Computed values

gaseous PFCl, name: chlorofluorophosphorus
functional: ωB97X-D3(BJ)
P partial atomic charge (Hirshfeld): 0.22 e
F partial atomic charge (Hirshfeld): -0.14 e
Cl partial atomic charge (Hirshfeld): -0.08 e
Hirshfeld ρs(P): 0.79
Hirshfeld ρs(F): 0.09
Hirshfeld ρs(Cl): 0.12

gaseous PF4, name: phosphorus tetrafluoride
functional: ωB97X-D3(BJ)
P partial atomic charge (Hirshfeld): 0.51 e
minimum Hirshfeld charge on a single F atom: -0.15 e
maximum F partial atomic charge (Hirshfeld): -0.11 e
Hirshfeld ρs(P): 0.61
lowest Hirshfeld atomic spin density among the F atoms: 0.03
maximum Hirshfeld net spin (α − β) at any one fluorine centre: 0.16

gaseous PH2(OMe), name: methoxyphosphine
functional: ωB97X-D3(BJ)
P partial atomic charge (Hirshfeld): 0.14 e
Hirshfeld charge q per single-atom H ligand on the central P: -0.02 e
Hirshfeld fragment charge of CH3O: -0.11 e

gaseous PEt⁺, doublet, cation of: ethylphosphorus
functional: ωB97X-D3(BJ)
P partial atomic charge (Hirshfeld): 0.51 e
Hirshfeld partial charge on the ethyl (Et) ligand: 0.49 e
Hirshfeld ρs(P): 0.86
Hirshfeld spin population of the C2H5 ligand: 0.14

gaseous PI2⁻, singlet, anion of: phosphorus diiodide
functional: ωB97X-D3(BJ)
P partial atomic charge (Hirshfeld): -0.38 e
Hirshfeld (stockholder) charge of each I atom: -0.31 e

gaseous PH2(NH2)⁺, doublet, cation of: aminophosphine
functional: ωB97X-D3(BJ)
P partial atomic charge (Hirshfeld): 0.52 e
Hirshfeld charge q per single-atom H ligand on the central P: 0.10 e
Hirshfeld group charge q(NH2) of the amido ligand: 0.29 e
Hirshfeld ρs(P): 0.58
Hirshfeld spin population per terminal H on the central P: 0.05
Hirshfeld Nα − Nβ for the amido ligand: 0.32

gaseous PHCl2⁻, doublet, anion of: dichlorophosphine
functional: ωB97X-D3(BJ)
P partial atomic charge (Hirshfeld): -0.04 e
H partial atomic charge (Hirshfeld): -0.03 e
Hirshfeld (stockholder) charge of each Cl atom: -0.47 e
Hirshfeld ρs(P): 0.83
Hirshfeld ρs(H): 0.03
per-atom Cl Hirshfeld spin population: 0.07

gaseous PH(OMe)⁺, singlet, cation of: hydrido(methoxo)phosphorus
functional: ωB97X-D3(BJ)
P partial atomic charge (Hirshfeld): 0.68 e
Hirshfeld charge of the monatomic H ligand on the P center: 0.07 e
Hirshfeld fragment charge of CH3O: 0.26 e

gaseous PH2(NCO), name: (isocyanato)phosphine
functional: ωB97X-D3(BJ)
P partial atomic charge (Hirshfeld): 0.18 e
Hirshfeld (stockholder) charge of each H atom: 0.00 e
Hirshfeld charge on the isocyanato ligand: -0.18 e

gaseous PO2Cl⁻, doublet, anion of: chlorodioxophosphorus
functional: ωB97X-D3(BJ)
P partial atomic charge (Hirshfeld): 0.23 e
Hirshfeld (stockholder) charge of each O atom: -0.46 e
Cl partial atomic charge (Hirshfeld): -0.31 e
Hirshfeld ρs(P): 0.52
per-atom O Hirshfeld spin population: 0.16
Hirshfeld ρs(Cl): 0.16

gaseous POCl2, name: dichlorooxophosphorus
functional: ωB97X-D3(BJ)
P partial atomic charge (Hirshfeld): 0.38 e
O partial atomic charge (Hirshfeld): -0.32 e
Hirshfeld (stockholder) charge of each Cl atom: -0.03 e
Hirshfeld ρs(P): 0.49
Hirshfeld ρs(O): 0.22
per-atom Cl Hirshfeld spin population: 0.14

gaseous PF2⁺, singlet, cation of: phosphorus difluoride
functional: ωB97X-D3(BJ)
P partial atomic charge (Hirshfeld): 0.94 e
Hirshfeld (stockholder) charge of each F atom: 0.03 e

gaseous PO2F⁻, doublet, anion of: fluorodioxophosphorus
functional: ωB97X-D3(BJ)
P partial atomic charge (Hirshfeld): 0.20 e
Hirshfeld (stockholder) charge of each O atom: -0.49 e
F partial atomic charge (Hirshfeld): -0.23 e
Hirshfeld ρs(P): 0.59
per-atom O Hirshfeld spin population: 0.17
Hirshfeld ρs(F): 0.08

gaseous PHEt, name: ethylhydridophosphorus
functional: ωB97X-D3(BJ)
P partial atomic charge (Hirshfeld): 0.04 e
Hirshfeld charge of the monatomic H ligand on the P center: -0.01 e
Hirshfeld partial charge on the ethyl (Et) ligand: -0.03 e
Hirshfeld ρs(P): 0.87
Hirshfeld spin density on the terminal H of the central P atom: 0.03
Hirshfeld spin population of the C2H5 ligand: 0.10

gaseous PCl2(SH), name: dichloro(sulfanyl)phosphine
functional: ωB97X-D3(BJ)
P partial atomic charge (Hirshfeld): 0.18 e
minimum Hirshfeld charge on a single Cl atom: -0.10 e
maximum Cl partial atomic charge (Hirshfeld): -0.08 e
SH group Hirshfeld charge: 0.00 e

gaseous PH2(NEt2)⁺, doublet, cation of: (diethylamino)phosphine
functional: ωB97X-D3(BJ)
P partial atomic charge (Hirshfeld): 0.36 e
Hirshfeld charge q per single-atom H ligand on the central P: 0.06 e
stockholder (Hirshfeld) charge of the diethylamido ligand: 0.52 e
Hirshfeld ρs(P): 0.33
Hirshfeld spin population per terminal H on the central P: 0.04
Hirshfeld spin on the diethylamide ligand: 0.59

gaseous P(OH)3⁺, doublet, cation of: trihydroxyphosphine
functional: ωB97X-D3(BJ)
P partial atomic charge (Hirshfeld): 0.66 e
net Hirshfeld charge per coordinated OH group: 0.11 e
Hirshfeld ρs(P): 0.61
Hirshfeld spin density on each hydroxide ligand: 0.13

gaseous PCl⁺, doublet, cation of: phosphorus monochloride
functional: ωB97X-D3(BJ)
P partial atomic charge (Hirshfeld): 0.70 e
Cl partial atomic charge (Hirshfeld): 0.30 e
Hirshfeld ρs(P): 0.83
Hirshfeld ρs(Cl): 0.17

gaseous PO(OH)2, name: dihydroxooxophosphorus
functional: ωB97X-D3(BJ)
P partial atomic charge (Hirshfeld): 0.43 e
Hirshfeld charge of the monatomic O ligand on the P center: -0.39 e
net Hirshfeld charge per coordinated OH group: -0.02 e
Hirshfeld ρs(P): 0.58
Hirshfeld spin density on the terminal O of the central P atom: 0.20
Hirshfeld spin density on each hydroxide ligand: 0.11

gaseous PHMe⁺, singlet, cation of: hydrido(methyl)phosphorus
functional: ωB97X-D3(BJ)
P partial atomic charge (Hirshfeld): 0.65 e
Hirshfeld charge of the monatomic H ligand on the P center: 0.07 e
net Hirshfeld charge on the Me ligand: 0.28 e

gaseous PH2Me, name: methylphosphine
functional: ωB97X-D3(BJ)
P partial atomic charge (Hirshfeld): 0.04 e
Hirshfeld charge q per single-atom H ligand on the central P: -0.01 e
net Hirshfeld charge on the Me ligand: -0.02 e

gaseous PO2I⁺, doublet, cation of: iododioxophosphorus
functional: ωB97X-D3(BJ)
P partial atomic charge (Hirshfeld): 0.66 e
Hirshfeld (stockholder) charge of each O atom: -0.21 e
I partial atomic charge (Hirshfeld): 0.75 e
Hirshfeld ρs(P): 0.00
per-atom O Hirshfeld spin population: 0.03
Hirshfeld ρs(I): 0.93

gaseous PF2, name: phosphorus difluoride
functional: ωB97X-D3(BJ)
P partial atomic charge (Hirshfeld): 0.28 e
Hirshfeld (stockholder) charge of each F atom: -0.14 e
Hirshfeld ρs(P): 0.83
per-atom F Hirshfeld spin population: 0.09

gaseous PMe2Ph⁺, doublet, cation of: dimethyl(phenyl)phosphine
functional: ωB97X-D3(BJ)
P partial atomic charge (Hirshfeld): 0.42 e
net Hirshfeld charge of each methyl (CH3) ligand: 0.15 e
Hirshfeld charge on the phenyl ligand: 0.28 e
Hirshfeld ρs(P): 0.61
Hirshfeld spin population on each methyl ligand: 0.08
Hirshfeld spin population on the phenyl ligand: 0.23

gaseous PF3, name: phosphorus trifluoride
functional: ωB97X-D3(BJ)
P partial atomic charge (Hirshfeld): 0.40 e
Hirshfeld (stockholder) charge of each F atom: -0.13 e

gaseous P(vinyl)⁻, doublet, rearranged, anion of: vinylphosphorus
functional: ωB97X-D3(BJ)
P partial atomic charge (Hirshfeld): -0.54 e
Hirshfeld ρs(P): 0.90

gaseous POI2⁻, singlet, anion of: diiodooxophosphorus
functional: ωB97X-D3(BJ)
P partial atomic charge (Hirshfeld): 0.15 e
O partial atomic charge (Hirshfeld): -0.42 e
Hirshfeld (stockholder) charge of each I atom: -0.37 e

gaseous P(vinyl)2⁻, singlet, anion of: divinylphosphorus
functional: ωB97X-D3(BJ)
P partial atomic charge (Hirshfeld): -0.26 e
Hirshfeld charge on each vinyl ligand: -0.37 e

gaseous PHBr2, name: dibromophosphine
functional: ωB97X-D3(BJ)
P partial atomic charge (Hirshfeld): 0.15 e
H partial atomic charge (Hirshfeld): 0.01 e
Hirshfeld (stockholder) charge of each Br atom: -0.08 e

gaseous PHBr, name: bromohydridophosphorus
functional: ωB97X-D3(BJ)
P partial atomic charge (Hirshfeld): 0.08 e
H partial atomic charge (Hirshfeld): -0.01 e
Br partial atomic charge (Hirshfeld): -0.07 e
Hirshfeld ρs(P): 0.83
Hirshfeld ρs(H): 0.03
Hirshfeld ρs(Br): 0.14

gaseous P(SH)2⁺, singlet, cation of: bis(sulfanyl)phosphorus
functional: ωB97X-D3(BJ)
P partial atomic charge (Hirshfeld): 0.38 e
Hirshfeld charge per sulfanyl ligand: 0.31 e

gaseous PFCl2⁻, doublet, anion of: dichlorofluorophosphine
functional: ωB97X-D3(BJ)
P partial atomic charge (Hirshfeld): 0.09 e
F partial atomic charge (Hirshfeld): -0.17 e
Hirshfeld (stockholder) charge of each Cl atom: -0.46 e
Hirshfeld ρs(P): 0.80
Hirshfeld ρs(F): 0.08
per-atom Cl Hirshfeld spin population: 0.06